Computed values

GeH2(OH)-SnH3 dissolved in water, reactant, before attack at the bond written as a dash by ωB97M-V/SMD//B3LYP-D4 => Wiberg bond order between the central Ge and the leaving Sn 0.94, IAO atomic charge at the Ge centre 0.60 e, q_IAO(leaving Sn) 0.57 e, orbital energy of the HOMO -9.300 eV, lowest virtual orbital energy ε_L (possibly a diffuse state) 0.994 eV
first transition state in the aqueous oxidation of the Ge-Sn bond of GeF3-SnH3 (a cluster model of GeSn) by H2O2, 3 further explicit waters, etchant at 1 mol/L, multistep oxidation; at this point: Sn-O forms by ωB97M-V/SMD//B3LYP-D4 (remark: the vibrations don't confirm a saddle) => Wiberg bond order between the central Ge and the leaving Sn 0.79, IAO atomic charge at the Ge centre 1.36 e, q_IAO(leaving Sn) 0.68 e
Ge(OH)3-SnH3 dissolved in water, reactant, before attack at the bond written as a dash by ωB97M-V/SMD//B3LYP-D4 => Wiberg bond order between the central Ge and the leaving Sn 0.86, IAO atomic charge at the Ge centre 1.27 e, q_IAO(leaving Sn) 0.58 e, orbital energy of the HOMO -9.668 eV, lowest virtual orbital energy ε_L (possibly a diffuse state) 0.619 eV
second transition state for hydrolysis of the Ge–Sn bond in the GeSn cluster model Ge(OH)3-SnH3 in water, 3 further explicit waters, in pure water, associative path; at this point: Ge-Sn breaks by ωB97M-V/SMD//B3LYP-D4 => Wiberg bond order between the central Ge and the leaving Sn 0.16, IAO atomic charge at the Ge centre 1.73 e, q_IAO(leaving Sn) -0.19 e